{"compound": "amorphous InGaZnO4 cooled from the melt at 3 K/ps", "system": "Zn atom (bonded to 4 O; 3.87 Å from the defect) at an O vacancy (charge 0; the missing O was bonded to 1 Ga and 3 Zn; nearest metals Ga at 1.6 Å, Zn at 1.8 Å, Zn at 1.8 Å, Zn at 3.1 Å and Ga at 3.4 Å)", "method": "r²SCAN", "remark": "not checked against measurements; a learned potential made the glass; with the core hole its sign may differ", "initial-state zinc 1s core-electron binding energy minus its mean value in the film without defects [eV]": -0.28, "initial-state Zn 1s core-level binding energy shift relative to the same atom in the defect-free structure [eV]": -0.04}